Calculated properties

Task: estimate the r2SCAN result for AlGa2Sc [P4/mmm, tetragonal].
Answer: B0 87 GPa

Q: What does r2SCAN give for NbTaN3 [Pmmn, orthorhombic]?
A: The B0 is 342 GPa.